We ran vdW-DF-C09 on the (010) face of NiCa₂C₂ (P3̄m1) (t_film = 8.9 Å) (remark: doubtful: it includes the strain energy of another functional's geometry) and found that its surface energy γ is 1.06 J m-2.
When a neutral Sc-on-Al antisite in Sc3AlN4 (P2/m) (32-atom cell) is calculated with hybrid DFT (HSE06), the calculated width of the largest electronic gap close to E_F is 1.174 eV and the calculated occupied-unoccupied gap is 1.174 eV.